Calculated properties

HSE run on substitutional aluminum (Al_In) with additional fluorine near the a-HfO2/a-In2O3 heterointerface, z = 0.3 Å into amorphous In2O3, with z = 0 at interface 1 (remark: one site in one model; the glass itself may hold the carrier; the passivant doesn't stay bonded at the defect; its depth differs with its charge; this method missed its lab check) finished: (0/-1) charge transition level above the a-In2O3 VBM = 0.99 eV